| Compound | Space group | Theory | Remark | Static dielectric constant (at 0 K) |
|---|---|---|---|---|
| Sr4Sn3O10 (strontium tin oxide) | P2_1/c | DFT-LDA | the Ruddlesden-Popper cell can't hold tilts that may lower it | 15.7 |